Simulation summary

## the aqueous equilibrium [Cu(H2O)4]⁺ + CH5N ⇌ [Cu(CH5N)(H2O)3]⁺ + H2O, ligand, in any protonation state: methylamine
ωB97M-V/SMD//B3LYP-D4 with 12 explicit outer waters results
remark: this method missed its lab check; the method's mean absolute error on like measurements is 1.8 log units
log10 of the binding constant at 25 °C: 6.1
standard Gibbs energy of reaction at 25 °C: -34.7 kJ/mol